First-principles data

ordered Mg0.25Cd0.75Se (P-43m, #215); phonons at Γ and the response to a field (r²SCAN+rVV10); static dielectric constant ε_s (AMSET input): 8.8; effective POP energy: 26 meV